DFT results

formula & system & method & remark & long-range diffusion barrier relative to the most stable site, q = +1 [eV] \\
\hline
interstitial H in amorphous InGaZnO$_4$ (cooling rate of 270 × 10¹² K/s) & 168-atom model no. 5 & DD-PBE0 & a learned potential made the glass; the activation energy is too high, to judge by measurements; the highest saddle's energy is only estimated & 1.14 \\